Computed values

ωB97M-V//ωB97X-D3(BJ) gives the reactant complex of the gas-phase reaction HfCpCl3 + Si(OH)3(Si(OH)3) → Hf(Si(OH)3)CpCl2 + SiCl(OH)3 (singlet; second reactant: a molecular model of an oxygen vacancy, which is an Si-Si bond; surface modeled: silica) (remark: not checked against measurements) an enthalpy at 298 K relative to the separated reactants of -108.0 kJ/mol.